According to MGGAC, L12 Ni3Sn [Pm-3m, No. 221] has an average DOS within approximately ±0.4 eV of the Fermi level of 0.754 states/eV per atom.
At the DFT-PBEsol level, a neutral H interstitial in LaCoC [P42/mmc] (24-atom cell) shows an average DOS within approximately ±0.4 eV of the Fermi level of 0.662 states/eV per atom.